Within GGA-PBEsol, NdZnAl (#189) is found to have a density of 6.326 g cm⁻³, an average nearest-neighbour interatomic distance of 2.827 Å, a length of lattice vector a of 7.054 Å, a unit cell dimension c of 4.324 Å and an average Zn-site bond length (first coordination sphere) of 2.880 Å.

Within r²SCAN, HfNb2MoAs4 (#25) is found to have a density of 8.924 g cm⁻³, an average nearest-neighbour interatomic distance of 2.615 Å, a length of lattice vector a of 3.450 Å, a b of 3.452 Å, a unit cell dimension c of 11.88 Å and an avg. NN distance at the Hf site (6 neighbors) of 2.673 Å.

Within GGA-PBEsol, MnCd2Bi3S6 (#12) (remark: not the ground state) is found to have a density of 6.446 g cm⁻³, an average nearest-neighbour interatomic distance of 2.466 Å, a length of lattice vector a of 6.286 Å, a b of 11.07 Å, a unit cell dimension c of 8.456 Å and a β angle of the conventional unit cell of 105.8 degrees.

InSnS3 (#12) was studied in r²SCAN+D3(BJ), where its density equals 4.446 g cm⁻³, its average nearest-neighbour interatomic distance equals 2.460 Å, its length of lattice vector a equals 12.64 Å, its b equals 3.820 Å, its unit cell dimension c equals 10.20 Å and its β angle of the conventional unit cell equals 91.81 degrees.